r2SCAN+rVV10 run on initially bare wurtzite ZnO(10-10) after O → 2 F substitution of 8.9 O per nm², cell area 1.34 nm² (remark: from a provisional projection) finished: ICOHP_avg(F–Zn) for introduced F bound to 4 Zn (the highest of them more than 0.6 Å above that F) = -0.87 eV, average F-Zn bond order (ICOBI) for added F bonded to 4 Zn (at least one of them more than 0.6 Å above the F) = 0.09